First-principles data

With r²SCAN, we obtain for Ag3Sb [Pmmn] an rms vibrational amplitude of silver along a single axis at T = 298 K of 0.135 Å and an rms vibrational amplitude of antimony along a single axis at T = 298 K of 0.111 Å.
Calculations on C15 Ru2Th with r²SCAN yield an rms vibrational amplitude of thorium along a single axis at T = 298 K of 0.110 Å and an rms vibrational amplitude of ruthenium along a single axis at T = 298 K of 0.102 Å.
Calculations on LaSiF7 [P21/c] with r²SCAN yield an rms vibrational amplitude of lanthanum along a single axis at T = 298 K of 0.084 Å, an rms vibrational amplitude of silicon along a single axis at T = 298 K of 0.080 Å and an rms vibrational amplitude of fluorine along a single axis at T = 298 K of 0.124 Å.
With r²SCAN, we obtain for Mn3Sr2Sb2O2 [I4/mmm] an rms vibrational amplitude of strontium along a single axis at T = 298 K of 0.096 Å, an rms vibrational amplitude of manganese along a single axis at T = 298 K of 0.098 Å, an rms vibrational amplitude of antimony along a single axis at T = 298 K of 0.091 Å and an rms vibrational amplitude of oxygen along a single axis at T = 298 K of 0.100 Å.
Calculations on Ga2Mn3O8 [C2/m] with r2SCAN+U yield an rms vibrational amplitude of manganese along a single axis at T = 298 K of 0.069 Å, an rms vibrational amplitude of gallium along a single axis at T = 298 K of 0.067 Å and an rms vibrational amplitude of oxygen along a single axis at T = 298 K of 0.075 Å.
Calculations on SnMnAg2Se4 [Pmn21] with r2SCAN+rVV10 yield an rms vibrational amplitude of silver along a single axis at T = 298 K of 0.211 Å, an rms vibrational amplitude of manganese along a single axis at T = 298 K of 0.153 Å, an rms vibrational amplitude of tin along a single axis at T = 298 K of 0.128 Å and an rms vibrational amplitude of selenium along a single axis at T = 298 K of 0.152 Å.
Calculations on Ta2Ti3C4 [C2/m] with r²SCAN yield an rms vibrational amplitude of titanium along a single axis at T = 298 K of 0.051 Å, an rms vibrational amplitude of tantalum along a single axis at T = 298 K of 0.048 Å and an rms vibrational amplitude of carbon along a single axis at T = 298 K of 0.058 Å.
With r²SCAN, we obtain for wurtzite cadmium monoxide an rms vibrational amplitude of cadmium along a single axis at T = 298 K of 0.121 Å and an rms vibrational amplitude of oxygen along a single axis at T = 298 K of 0.120 Å.
Calculations on orthorhombic perovskite calcium hafnium sulfide with r²SCAN yield an rms vibrational amplitude of calcium along a single axis at T = 298 K of 0.113 Å, an rms vibrational amplitude of hafnium along a single axis at T = 298 K of 0.082 Å and an rms vibrational amplitude of sulfur along a single axis at T = 298 K of 0.094 Å.
Calculations on ScTaP [Pnma] with r²SCAN yield an rms vibrational amplitude of scandium along a single axis at T = 298 K of 0.065 Å, an rms vibrational amplitude of tantalum along a single axis at T = 298 K of 0.052 Å and an rms vibrational amplitude of phosphorus along a single axis at T = 298 K of 0.064 Å.
Calculations on AlTi3C4 [Pm-3m] with r²SCAN yield an rms vibrational amplitude of titanium along a single axis at T = 298 K of 0.053 Å, an rms vibrational amplitude of aluminum along a single axis at T = 298 K of 0.068 Å and an rms vibrational amplitude of carbon along a single axis at T = 298 K of 0.059 Å.
Calculations on VTiO4 [Cm] with r2SCAN+U yield an rms vibrational amplitude of titanium along a single axis at T = 298 K of 0.065 Å, an rms vibrational amplitude of vanadium along a single axis at T = 298 K of 0.063 Å and an rms vibrational amplitude of oxygen along a single axis at T = 298 K of 0.081 Å.
Calculations on SnCuHf [P63mc] with r²SCAN yield an rms vibrational amplitude of hafnium along a single axis at T = 298 K of 0.072 Å, an rms vibrational amplitude of copper along a single axis at T = 298 K of 0.098 Å and an rms vibrational amplitude of tin along a single axis at T = 298 K of 0.073 Å.
With r²SCAN, we obtain for cubic perovskite caesium calcium fluoride an rms vibrational amplitude of cesium along a single axis at T = 298 K of 0.120 Å, an rms vibrational amplitude of calcium along a single axis at T = 298 K of 0.084 Å and an rms vibrational amplitude of fluorine along a single axis at T = 298 K of 0.134 Å.
With r²SCAN, we obtain for YOs2Si2 [I4/mmm] an rms vibrational amplitude of yttrium along a single axis at T = 298 K of 0.076 Å, an rms vibrational amplitude of osmium along a single axis at T = 298 K of 0.057 Å and an rms vibrational amplitude of silicon along a single axis at T = 298 K of 0.064 Å.
Calculations on In2Ga4O9 [P-3c1] with r²SCAN yield an rms vibrational amplitude of indium along a single axis at T = 298 K of 0.061 Å, an rms vibrational amplitude of gallium along a single axis at T = 298 K of 0.063 Å and an rms vibrational amplitude of oxygen along a single axis at T = 298 K of 0.070 Å.